When a (001)-oriented surface of MnFe4 [I4/mmm, No. 139] (21.0 Å thin film) is calculated with DFT-PBEsol, the surface energy is 3.09 J/m2.
When Zr6MnIn2 [P-62m, No. 189] is calculated with MS-B86bl, the density of states within about 0.4 eV of the Fermi level is 1.095 states/eV per atom.
When Nb3V2C2N3 [P3m1] is calculated with HISS, the density of states within about 0.4 eV of the Fermi level is 0.383 states/eV per atom.
When a neutral Hf-on-Ni antisite in HfNiGe2 [P4/nmm] (32-atom cell, from the pure elements) is calculated with r2SCAN+rVV10, the formation energy is 1.10 eV.
When a neutral Ge monovacancy (4-fold site) in Sr2Au4Ge3As [P-4m2, No. 115] (pure-element reservoirs, 30-atom supercell) is calculated with DFT-HSE06 (remark: doubtful: it includes the strain energy of another functional's geometry), the formation energy is -0.03 eV.
We ran BEEF-vdW on neutral antisite Cu on the Zn sublattice in Ti6CuZn [P4/mmm, No. 123] (32-site supercell) and found that its density of states within about 0.4 eV of the Fermi level is 1.437 states/eV per atom.
When a two-dimensional crystal of In2Sb2Se3Te3 [P1, No. 1] (layer count 1) is calculated with PBEsol+D3(BJ) (remark: doubtful), the work function is 5.32 eV.
We ran HSE06+BSE on a two-dimensional crystal of LaPtI [P-3m1, No. 164] (layer count 1) (remark: doubtful) and found that its binding energy of the lowest direct exciton is 0.402 eV and its energy of the lowest bright exciton is 1.155 eV.
We ran DFT-r2SCAN on a Ba-for-La substitution (next to 2 Ge and 1 In) in La4InGe [P21/m, No. 11] (substituted fraction x = 1/16) and found that its density of states within about 0.4 eV of the Fermi level is 1.016 states/eV per atom.
We ran HISS on a neutral C interstitial defect in In3Te [R-3m, No. 166] (28-site supercell) and found that its density of states within about 0.4 eV of the Fermi level is 0.315 states/eV per atom.
We ran DFT-r2SCAN on a (11-20)-oriented surface of InBSb2 [P3m1, No. 156] (8.1 Å thin film) and found that its surface energy is 0.14 J/m2.
We ran PET-MAD-S 1.6 (machine-learned potential) on a neutral Zr monovacancy (site 2 of 2) in Hf2Zr2MoC5 [R3m, No. 160] (pure-element reservoirs, 30-atom supercell) and found that its formation energy is 8.87 eV.
We ran DFT-PBEsol on HfZrZn2Ga4 [I4/mmm] and found that its bulk modulus is 117 GPa.
We ran DFT-r2SCAN on Nb2Pt [P4/nmm, No. 129] and found that its lattice constant a is 3.349 Å, its lattice constant c is 9.213 Å, its density is 12.24 g/cm³, its mean distance to the nearest neighbour is 2.739 Å and its mean distance from Pt to its 14 nearest neighbours is 2.977 Å.
When Sn2GePb [C2/m, No. 12] is calculated with PET-OMat-S (machine-learned potential), the volume is 34.8 Å³/atom.
We ran DFT-PBEsol on TaCo4Al5 [P4/mmm, No. 123] and found that its bulk modulus is 186 GPa.
We ran DFT-PBEsol on a neutral Pd monovacancy (site 3 of 6) in Pd15CuIn4 [P4/mmm, No. 123] (pure-element reservoirs, 40-atom supercell) and found that its formation energy is 1.28 eV.
When a (100)-oriented surface of CaMg5La2 [I4/mmm, No. 139] (5.0 Å thin film) is calculated with DFT-PBEsol (remark: doubtful: the cells may differ in a second way, such as a distortion that only some of them made, so their differences needn't come from the stated change), the work function is 3.21 eV.
We ran optPBE-vdW on a (110)-oriented surface of Ni2CuAl [Pmmm, No. 47] (10.3 Å thin film) and found that its density of states within about 0.2 eV of the Fermi level is 0.445 states/eV per atom.
We ran rev-vdW-DF2 on Bi4As4Se8Te3S [Pm, No. 6] and found that its mean distance from Te to its 6 nearest neighbours is 3.107 Å and its mean distance from S to its 6 nearest neighbours is 2.974 Å.
We ran DFT-HSE06 on an As-for-O substitution (site 1 of 2) in ScAlO3 perovskite (substituted fraction x = 1/24) and found that its calculated widest gap near the Fermi level is 1.924 eV, its calculated gap between filled and empty levels is 1.846 eV, its net spin moment of the cell is 1 μB and its largest spin moment on one atom is 0.366 μB.
We ran DFT-r2SCAN on a neutral Cs vacancy in CsRb2Au3As2 [R-3m] (32-atom cell) and found that its mean outward shift of the defect site's first shell of neighbours is -0.049 Å and its largest shift of a host atom is 0.281 Å.
We ran SevenNet-0 (machine-learned potential) on a (11-20)-oriented surface of NiAgCu4Al2 [R3m, No. 160] (6.2 Å thin film) and found that its surface energy is 1.14 J/m2.
We ran HSEsol on a neutral Si vacancy (site 9 of 11) in Ge3Si11C2 [P1] (32-atom cell) and found that its density of states within about 0.4 eV of the Fermi level is 0.109 states/eV per atom.
We ran DFT-HSE06 on a (001)-oriented surface of Ni8Ga2Sb [C2/m, No. 12] (5.5 Å thin film) and found that its density of states within about 0.2 eV of the Fermi level is 0.650 states/eV per atom.
When a (101)-oriented film of HfPt2 (approximately 13 Å in thickness, {301}-oriented in the parent tetragonal frame, copper in place of the outermost platinum) is calculated with optB88-vdW, the work function is 4.55 eV.
When NiPS [P21/c, No. 14] is calculated with PBEsol+DMFT, the largest lasting moment of a d shell in the paramagnet is 0.140 μB, the largest instantaneous moment of a d shell is 1.062 μB and the mass enhancement of the quasiparticles is 1.240.
We ran DFT (LDA) on a sheet of Ti2TeSe6 [C2/m] (2 layers) (remark: doubtful: the gap is so narrow that the bands may be crossed or inverted) and found that its calculated smallest direct gap is 0.182 eV.
When the (100) surface of AgIn5Sb [I4mm] (8.2 Å film) is calculated with DFT-PBEsol (remark: doubtful: the cells may differ in a second way, such as a distortion that only some of them made, so their differences needn't come from the stated change), the work function is 4.09 eV.
We ran DFT-PBEsol on a (110)-oriented surface of Sr3Zn2Sn4 [C2/m, No. 12] (8.7 Å thin film) and found that its work function is 3.24 eV.
We ran DFT-HSE06 on a (110)-oriented film of YZrZn2 (around 7 Å in thickness, indices relative to the ordered structure's axes) and found that its density of states within about 0.2 eV of the Fermi level is 0.849 states/eV per atom.
We ran DFT-PBEsol on Fe5W3B8 [C2, No. 5] and found that its formation energy is -0.37 eV/atom.